crystal & symmetry & system & theory & remark & result \\
\hline
AuCu3-type Sn₃Y & No. 221 & crystal structure from r2SCAN & r²SCAN+SOC + Boltzmann transport with a constant mean free path & the same calculation in r2SCAN missed its lab check; the mean Hall coefficient's sign depends on the scattering that is assumed & ordinary low-field Hall coefficient R_H at 295 K (negative for electrons) 0.786 ×10⁻¹⁰ m³/C \\
CaPt2Ge2 & P4/nmm & r2SCAN structure & HSE06 + Boltzmann transport with a constant mean free path & the same calculation in r2SCAN missed its lab check; the mean Hall coefficient's sign depends on the scattering that is assumed; so anisotropic that a polycrystal's value can lie far from the mean & ordinary Hall coefficient R_0 at 295 K in a weak field parallel to a (negative for electron-like carriers) 1.39 ×10⁻¹⁰ m³/C; ordinary Hall coefficient R_0 in the low-field limit (T = 295 K, H ∥ c, negative for electrons) 0.308 ×10⁻¹⁰ m³/C; orientation-averaged normal Hall coefficient at 295 K (low field, negative for n-type conduction) 1.03 ×10⁻¹⁰ m³/C \\
BePd₃ & No. 63 & r²SCAN geometry, a < c < b setting & LAK + Boltzmann transport with a constant mean free path & the same calculation in r2SCAN missed its lab check & ordinary Hall coefficient R_0 at 295 K in a weak field parallel to a (negative for electron-like carriers) -1.91 ×10⁻¹⁰ m³/C; ordinary Hall effect (OHE) coefficient in a weak b-axis magnetic field at 295 K (negative for electrons) -1.87 ×10⁻¹⁰ m³/C; ordinary Hall coefficient R_0 in the low-field limit (T = 295 K, H ∥ c, negative for electrons) -1.34 ×10⁻¹⁰ m³/C; orientation-averaged normal Hall coefficient at 295 K (low field, negative for n-type conduction) -1.71 ×10⁻¹⁰ m³/C \\
SnZn₅La₂ & No. 63 & r²SCAN geometry, a < c < b setting & LAK + Boltzmann transport with a constant mean free path & the same calculation in r2SCAN missed its lab check; the mean Hall coefficient's sign depends on the scattering that is assumed; so anisotropic that a polycrystal's value can lie far from the mean & ordinary Hall coefficient R_0 at 295 K in a weak field parallel to a (negative for electron-like carriers) -2.14 ×10⁻¹⁰ m³/C; ordinary Hall effect (OHE) coefficient in a weak b-axis magnetic field at 295 K (negative for electrons) 2.38 ×10⁻¹⁰ m³/C; ordinary Hall coefficient R_0 in the low-field limit (T = 295 K, H ∥ c, negative for electrons) 0.885 ×10⁻¹⁰ m³/C; orientation-averaged normal Hall coefficient at 295 K (low field, negative for n-type conduction) 0.375 ×10⁻¹⁰ m³/C \\
bcc V & - & crystal structure from r2SCAN & HSE06 + Boltzmann transport with a constant relaxation time & the same calculation in r2SCAN missed its lab check on Hall coefficients for a constant mean free path & ordinary low-field Hall coefficient R_H at 295 K (negative for electrons) 0.704 ×10⁻¹⁰ m³/C \\
WBe12 & I4/mmm & r2SCAN structure & r²SCAN + Boltzmann transport with a constant mean free path & this method missed its lab check; a component's sign depends on the scattering that is assumed; the bands' parts of the mean Hall coefficient nearly cancel, so unequal scattering could change even its sign & ordinary Hall coefficient R_0 at 295 K in a weak field parallel to a (negative for electron-like carriers) -0.488 ×10⁻¹⁰ m³/C; ordinary Hall coefficient R_0 in the low-field limit (T = 295 K, H ∥ c, negative for electrons) 1.14 ×10⁻¹⁰ m³/C; orientation-averaged normal Hall coefficient at 295 K (low field, negative for n-type conduction) 0.054 ×10⁻¹⁰ m³/C \\
1T-PtTe₂ & - & crystal structure from r2SCAN & r²SCAN + Boltzmann transport with a constant relaxation time & this method missed its lab check on Hall coefficients for a constant mean free path; without dispersion, so weakly bound layers or chains may lie too far apart & ordinary Hall coefficient R_0 at 295 K in a weak field parallel to a (negative for electron-like carriers) -7.34 ×10⁻¹⁰ m³/C; ordinary Hall coefficient R_0 in the low-field limit (T = 295 K, H ∥ c, negative for electrons) -7.57 ×10⁻¹⁰ m³/C; orientation-averaged normal Hall coefficient at 295 K (low field, negative for n-type conduction) -7.41 ×10⁻¹⁰ m³/C \\
Li8Pb3 & R-3m & r2SCAN structure & PBEsol + Boltzmann transport with a constant mean free path & the same calculation in r2SCAN missed its lab check; so anisotropic that a polycrystal's value can lie far from the mean & ordinary Hall coefficient R_0 at 295 K in a weak field parallel to a (negative for electron-like carriers) 0.548 ×10⁻¹⁰ m³/C; ordinary Hall coefficient R_0 in the low-field limit (T = 295 K, H ∥ c, negative for electrons) 5.27 ×10⁻¹⁰ m³/C; orientation-averaged normal Hall coefficient at 295 K (low field, negative for n-type conduction) 2.12 ×10⁻¹⁰ m³/C \\
NiHg4 & Im-3m & r2SCAN structure & r²SCAN+SOC + Boltzmann transport with a constant relaxation time & the same calculation in r2SCAN missed its lab check on Hall coefficients for a constant mean free path & ordinary low-field Hall coefficient R_H at 295 K (negative for electrons) 4.77 ×10⁻¹⁰ m³/C \\
LaPt2Ge2 & P21/c & r2SCAN structure, axes b < c < a & HSE06 + Boltzmann transport with a constant mean free path & the same calculation in r2SCAN missed its lab check; so anisotropic that a polycrystal's value can lie far from the mean & orientation-averaged normal Hall coefficient at 295 K (low field, negative for n-type conduction) 0.643 ×10⁻¹⁰ m³/C \\
hcp Cd & No. 194 & crystal structure from r2SCAN & r²SCAN + Boltzmann transport with a constant relaxation time & this method missed its lab check on Hall coefficients for a constant mean free path; the mean Hall coefficient's sign depends on the scattering that is assumed & ordinary Hall coefficient R_0 at 295 K in a weak field parallel to a (negative for electron-like carriers) -0.933 ×10⁻¹⁰ m³/C; ordinary Hall coefficient R_0 in the low-field limit (T = 295 K, H ∥ c, negative for electrons) 1.26 ×10⁻¹⁰ m³/C; orientation-averaged normal Hall coefficient at 295 K (low field, negative for n-type conduction) -0.202 ×10⁻¹⁰ m³/C \\
In₂RhBa & No. 63 & r²SCAN geometry, a < c < b setting & LAK + Boltzmann transport with a constant relaxation time & the same calculation in r2SCAN missed its lab check on Hall coefficients for a constant mean free path & ordinary Hall coefficient R_0 at 295 K in a weak field parallel to a (negative for electron-like carriers) -2.09 ×10⁻¹⁰ m³/C; ordinary Hall effect (OHE) coefficient in a weak b-axis magnetic field at 295 K (negative for electrons) 5.07 ×10⁻¹⁰ m³/C; ordinary Hall coefficient R_0 in the low-field limit (T = 295 K, H ∥ c, negative for electrons) 2.42 ×10⁻¹⁰ m³/C; orientation-averaged normal Hall coefficient at 295 K (low field, negative for n-type conduction) 1.80 ×10⁻¹⁰ m³/C \\
Pt5ZnAs & P4/mmm & r2SCAN structure & PBEsol + Boltzmann transport with a constant mean free path & the same calculation in r2SCAN missed its lab check & ordinary Hall coefficient R_0 at 295 K in a weak field parallel to a (negative for electron-like carriers) 6.09 ×10⁻¹⁰ m³/C; ordinary Hall coefficient R_0 in the low-field limit (T = 295 K, H ∥ c, negative for electrons) 2.79 ×10⁻¹⁰ m³/C; orientation-averaged normal Hall coefficient at 295 K (low field, negative for n-type conduction) 4.99 ×10⁻¹⁰ m³/C \\
CsC₈ & No. 191 & crystal structure from r2SCAN & r²SCAN + Boltzmann transport with a constant relaxation time & this method missed its lab check on Hall coefficients for a constant mean free path; so anisotropic that a polycrystal's value can lie far from the mean & ordinary Hall coefficient R_0 at 295 K in a weak field parallel to a (negative for electron-like carriers) -5.03 ×10⁻¹⁰ m³/C; ordinary Hall coefficient R_0 in the low-field limit (T = 295 K, H ∥ c, negative for electrons) 2.54 ×10⁻¹⁰ m³/C; orientation-averaged normal Hall coefficient at 295 K (low field, negative for n-type conduction) -2.50 ×10⁻¹⁰ m³/C \\
InPt₂Sr₂ & No. 15 & r²SCAN geometry, b < c < a setting & HSE06 + Boltzmann transport with a constant relaxation time & the same calculation in r2SCAN missed its lab check on Hall coefficients for a constant mean free path; a component's sign depends on the scattering that is assumed & orientation-averaged normal Hall coefficient at 295 K (low field, negative for n-type conduction) -9.06 ×10⁻¹⁰ m³/C \\
Cu₂SrAs₂ & No. 139 & crystal structure from r2SCAN & LAK + Boltzmann transport with a constant relaxation time & the same calculation in r2SCAN missed its lab check on Hall coefficients for a constant mean free path & ordinary Hall coefficient R_0 at 295 K in a weak field parallel to a (negative for electron-like carriers) 8.41 ×10⁻¹⁰ m³/C; ordinary Hall coefficient R_0 in the low-field limit (T = 295 K, H ∥ c, negative for electrons) 1.33 ×10⁻¹⁰ m³/C; orientation-averaged normal Hall coefficient at 295 K (low field, negative for n-type conduction) 6.05 ×10⁻¹⁰ m³/C \\
Heusler AlHfPd₂ & - & crystal structure from r2SCAN & HSE06 + Boltzmann transport with a constant relaxation time & the same calculation in r2SCAN missed its lab check on Hall coefficients for a constant mean free path; the lattice has imaginary phonons at 295 K in one or more functionals & ordinary low-field Hall coefficient R_H at 295 K (negative for electrons) 0.532 ×10⁻¹⁰ m³/C \\
rock-salt LaTe & Fm-3m & r2SCAN structure & r²SCAN+SOC + Boltzmann transport with a constant relaxation time & the same calculation in r2SCAN missed its lab check on Hall coefficients for a constant mean free path; without dispersion, so weakly bound layers or chains may lie too far apart & ordinary low-field Hall coefficient R_H at 295 K (negative for electrons) -3.69 ×10⁻¹⁰ m³/C \\
Mo3S3Br & R-3 & r2SCAN structure & LAK + Boltzmann transport with a constant mean free path & the same calculation in r2SCAN missed its lab check; a component's sign depends on the scattering that is assumed & ordinary Hall coefficient R_0 at 295 K in a weak field parallel to a (negative for electron-like carriers) 2.87 ×10⁻¹⁰ m³/C; ordinary Hall coefficient R_0 in the low-field limit (T = 295 K, H ∥ c, negative for electrons) 0.704 ×10⁻¹⁰ m³/C; orientation-averaged normal Hall coefficient at 295 K (low field, negative for n-type conduction) 2.15 ×10⁻¹⁰ m³/C \\
Ir₂LaGe₂ & No. 129 & crystal structure from r2SCAN & LAK + Boltzmann transport with a constant relaxation time & the same calculation in r2SCAN missed its lab check on Hall coefficients for a constant mean free path; a component's sign depends on the scattering that is assumed; so anisotropic that a polycrystal's value can lie far from the mean & ordinary Hall coefficient R_0 at 295 K in a weak field parallel to a (negative for electron-like carriers) 5.99 ×10⁻¹⁰ m³/C; ordinary Hall coefficient R_0 in the low-field limit (T = 295 K, H ∥ c, negative for electrons) -0.169 ×10⁻¹⁰ m³/C; orientation-averaged normal Hall coefficient at 295 K (low field, negative for n-type conduction) 3.94 ×10⁻¹⁰ m³/C \\
CoLaGe₃ & No. 107 & crystal structure from r2SCAN & HSE06 + Boltzmann transport with a constant mean free path & the same calculation in r2SCAN missed its lab check & ordinary Hall coefficient R_0 at 295 K in a weak field parallel to a (negative for electron-like carriers) 0.246 ×10⁻¹⁰ m³/C; ordinary Hall coefficient R_0 in the low-field limit (T = 295 K, H ∥ c, negative for electrons) 0.777 ×10⁻¹⁰ m³/C; orientation-averaged normal Hall coefficient at 295 K (low field, negative for n-type conduction) 0.423 ×10⁻¹⁰ m³/C \\
Ga₂Ir & No. 63 & r²SCAN geometry, a < c < b setting & r²SCAN+SOC + Boltzmann transport with a constant relaxation time & the same calculation in r2SCAN missed its lab check on Hall coefficients for a constant mean free path; the mean Hall coefficient's sign depends on the scattering that is assumed; so anisotropic that a polycrystal's value can lie far from the mean & ordinary Hall coefficient R_0 at 295 K in a weak field parallel to a (negative for electron-like carriers) -7.21 ×10⁻¹⁰ m³/C; ordinary Hall effect (OHE) coefficient in a weak b-axis magnetic field at 295 K (negative for electrons) 3.28 ×10⁻¹⁰ m³/C; ordinary Hall coefficient R_0 in the low-field limit (T = 295 K, H ∥ c, negative for electrons) 2.59 ×10⁻¹⁰ m³/C; orientation-averaged normal Hall coefficient at 295 K (low field, negative for n-type conduction) -0.445 ×10⁻¹⁰ m³/C \\
Sn₃Au₃K & No. 59 & r2SCAN-relaxed structure, a < b < c & LAK + Boltzmann transport with a constant mean free path & the same calculation in r2SCAN missed its lab check & ordinary Hall coefficient R_0 at 295 K in a weak field parallel to a (negative for electron-like carriers) 0.499 ×10⁻¹⁰ m³/C; ordinary Hall effect (OHE) coefficient in a weak b-axis magnetic field at 295 K (negative for electrons) -3.18 ×10⁻¹⁰ m³/C; ordinary Hall coefficient R_0 in the low-field limit (T = 295 K, H ∥ c, negative for electrons) -1.20 ×10⁻¹⁰ m³/C; orientation-averaged normal Hall coefficient at 295 K (low field, negative for n-type conduction) -1.29 ×10⁻¹⁰ m³/C \\
LuCuSb2 & P4/nmm & r2SCAN structure & r²SCAN + Boltzmann transport with a constant relaxation time & this method missed its lab check on Hall coefficients for a constant mean free path; the mean Hall coefficient's sign depends on the scattering that is assumed; so anisotropic that a polycrystal's value can lie far from the mean & ordinary Hall coefficient R_0 at 295 K in a weak field parallel to a (negative for electron-like carriers) -4.84 ×10⁻¹⁰ m³/C; ordinary Hall coefficient R_0 in the low-field limit (T = 295 K, H ∥ c, negative for electrons) 0.702 ×10⁻¹⁰ m³/C; orientation-averaged normal Hall coefficient at 295 K (low field, negative for n-type conduction) -3.00 ×10⁻¹⁰ m³/C \\